Simulation summary

Task: estimate the HSE06 result for CaTi$_{2}$In$_{4}$ intermetallic (I4/mmm).
Answer: calculated band-gap energy 0.00 eV

Q: What does PBEsol give for CuMo$_{8}$ intermetallic (I4/mmm) ([110] axis strained by +1.5%, remaining dimensions unchanged)?
A: The calculated band-gap energy is 0.00 eV.

Q: What does HSE06 give for InAl$_{11}$O$_{17}$ (indium aluminum oxide) (P6$_{3}$/mmc) (+2% isotropic strain within the (10$\bar{1}$0) plane)?
A: The calculated band-gap energy is 4.76 eV.

Q: What does M06-SX give for hafnia (HfO$_{2}$) (Pa$\bar{3}$) (cell parameters taken from PtO$_{2}$)?
A: The calculated band-gap energy is 6.37 eV.
Experimentally, HfO2 (phase not stated) has a band gap of 6.0 eV (gate oxide).

Q: What does HSE06 give for Ta$_{2}$Nb$_{2}$Ru$_{5}$ intermetallic (Immm)?
A: The calculated band-gap energy is 0.00 eV.

Q: What does HSE06 give for ordered K$_{2}$CuAs$_{0.5}$Sb$_{0.5}$ (Amm2) (-2% [100] uniaxial strain)?
A: The calculated band-gap energy is 1.77 eV.

Q: What does HSE06 give for InBiS$_{2}$ (indium bismuth sulfide) (R$\bar{3}$m) (+2.4% isotropic strain within the (0001) plane)?
A: The calculated band-gap energy is 0.00 eV.

Task: estimate the r2SCAN0 result for C$_{8}$H$_{14}$O$_{4}$ (P1) (-1% isotropic strain within the (010) plane) (remark: doubtful: the cell may not be fully relaxed).
Answer: calculated band-gap energy 7.88 eV

Task: estimate the PBE0 result for ordered Ga$_{0.5}$Al$_{0.5}$N (Pca2$_{1}$).
Answer: calculated band-gap energy 5.10 eV

Q: What does r2SCAN+D3(BJ) give for MgAg$_{2}$SiTe$_{4}$ (I$\bar{4}$2m)?
A: The calculated band-gap energy is 1.01 eV.

Task: estimate the HSE06 result for Ag$_{2}$CdSnTeS$_{2}$Se (Cm) (-1.2% [010] uniaxial strain).
Answer: calculated band-gap energy 0.77 eV

Task: estimate the AM05 result for PbSi$_{7}$C$_{2}$ (Imm2).
Answer: calculated band-gap energy 0.00 eV

Task: estimate the HSE06 result for CsLiInBi (R3m).
Answer: calculated band-gap energy 0.58 eV

Task: estimate the HSE06 result for Al$_{3}$SiCP$_{2}$N (Pm) (Pm-ordered, unlike-pair fraction 62%).
Answer: calculated band-gap energy 1.23 eV

Task: estimate the HSE06@PBE result for ordered Ga$_{0.875}$Al$_{0.125}$N (Cm).
Answer: calculated band-gap energy 3.41 eV

Task: estimate the LDA result for In2BSbAs2 (Imm2).
Answer: calculated band-gap energy 0.00 eV